Calculated properties

| formula | space group | system | method | remark | γ_surf [J/m2] |
|---|---|---|---|---|---|
| In4GaAs3Sb2 | Cm | (010) surface, 8.7 Å film | PET-OMAD-S+D3(BJ) (machine-learned potential) | - | 0.70 |
| Cs2MoOF5 | I4mm, no. 107 | (100) surface plane, 9.7 Å film | r²SCAN+D3(BJ) | doubtful: it includes the strain energy of another functional's geometry | 0.19 |